## monoclinic K₂SrP₂O₆ (space group No. 12), at 300 kelvin
r2SCAN results
cutoff frequency for 50% of the phonon heat transport in 100 nm grains: 79 1/cm